PBEsol gives TaMoN2 (P-3m1) an E_form of -0.89 eV atom⁻¹.

PET-OMat-S (machine-learned potential) predicts that YVAl6 (I4mm) has an E_form of -0.26 eV atom⁻¹.

In the lab, GaSe (phase not stated) shows a formation enthalpy of -161.2 kJ/mol. LDA predicts that beta-gallium selenide has an E_form of -0.55 eV atom⁻¹.

revTPSS gives Hf3CN2 (P21/m) (remark: doubtful: it includes the strain energy of another functional's geometry) an E_form of -1.67 eV atom⁻¹.

LDA gives Mg2Bi3SbO12 (Cmm2) (remark: doubtful: it includes the strain energy of another functional's geometry) an E_form of -1.76 eV atom⁻¹.

r2SCAN predicts that Pb4HfZr3S12 (Pm) (remark: doubtful: it includes the strain energy of another functional's geometry) has an E_form of -1.35 eV atom⁻¹.

rev-vdW-DF2 gives a sheet of FeBiSbTe4 (R3m) (1 ML) an E_form of 0.04 eV atom⁻¹.

PBEsol gives Y4O4Br3Cl (I4mm) (remark: doubtful: it includes the strain energy of another functional's geometry) an E_form of -3.10 eV atom⁻¹.